Task: estimate the HSE06 result for S on N's site next to a vacancy of N in wurtzite GaN (P63mc) (net spin 1 μB at charge +1 and 0 μB at charge 0) (remark: such energies were too low in their lab check).
Answer: vertical photoionization energy (electron release from charge 0) 1.41 eV, vertical emission energy if radiative (hole capture at charge 0) 1.80 eV and vertical photoionization energy (hole release from charge +1) 3.21 eV

Task: estimate the HISS result for Ga on Al's site next to a vacancy of O in α-Al2O3 (R-3c) (net spin 0 μB at charge 0 and 1 μB at charge -1) (remark: such values missed their lab check).
Answer: vertical photoionization energy (electron release from charge -1) 3.32 eV and vertical emission energy if radiative (hole capture at charge -1) 6.13 eV